Cu2ZnBr4 (P-42m, No. 111) by DFT-r2SCAN => volume 25 Å³/atom
CaPdPtGe2 (I-4m2), neutral Ge vacancy, 25-atom cell by optB88-vdW => density of states within about 0.4 eV of the Fermi level 0.450 states/eV per atom
Y3PdCu2 (P4/mmm), (110) surface, 7.3 Å film by HISS => calculated band gap 0.0 eV
Au6In3Sb2 (P21/c, No. 14), (001) surface plane, 9.8 Å film by DFT-HSE06 (remark: doubtful: the cells may differ in a second way, such as a distortion that only some of them made, so their differences needn't come from the stated change) => density of states within about 0.2 eV of the Fermi level 0.325 states/eV per atom
WC-type HfS, (11-20) surface plane, 10.1 Å film by DFT-HSE06 (remark: doubtful: it includes the strain energy of another functional's geometry) => surface energy 2.1 J/m2
Mg4MnPd5 (P4/mmm) by DFT-HSE06 (remark: not the ground state) => spin polarisation near the Fermi level -1.00 %, largest spin moment on one atom 4.450 μB
Ni8Cu2Au (C2/m, No. 12) by PBEsol+DMFT => largest lasting moment of a d shell in the paramagnet 0.324 μB, largest instantaneous moment of a d shell 1.031 μB, mass enhancement of the quasiparticles 2.297
La4GaSb (C2/c), neutral Ga vacancy, 24-atom cell, from the pure elements by DFT-HSE06 (remark: doubtful: it includes the strain energy of another functional's geometry) => formation energy 2.4 eV
Cu2FeSiSe4 (Fmm2), Al substituting for Si, 1 in 4 by DFT-r2SCAN (remark: doubtful) => net spin moment of the cell 0.174 μB, largest spin moment on one atom 3.437 μB
Pt4In (Imma, No. 74), (001) surface plane, 6.9 Å film by DFT-r2SCAN => work function 4.6 eV
In3Al3P5Sb (Cm), neutral P vacancy (site 1 of 5), 36-atom cell, from the pure elements by DFT-PBEsol => formation energy 3.7 eV
ordered YGa2Sc0.5Al0.5N4 (Amm2, No. 38) by DFT-HSE06 => volume 13 Å³/atom
In2Ga3N3As2 (Cm, No. 8) by DFT-HSE06 => density of states within about 0.2 eV of the Fermi level 0.045 states/eV per atom
CoPd (R-3m, No. 166), (10-11) surface plane, 9.1 Å film by DFT (LDA) => density of states within about 0.2 eV of the Fermi level 1.126 states/eV per atom, spin polarisation near the Fermi level -57.71 %, largest spin moment on one atom 1.909 μB
Ba2CaMg3 (P4/mmm, No. 123), neutral vacant Ba site (Va_Ba), 24-atom cell, from the pure elements by MACE-MPA-0 (machine-learned potential) => formation energy 1.3 eV
Y3Al4Ge2 (P31m, No. 157), substitutional As impurity at the Ge site (As_Ge), 1 in 6 by DFT-r2SCAN => density of states within about 0.4 eV of the Fermi level 0.396 states/eV per atom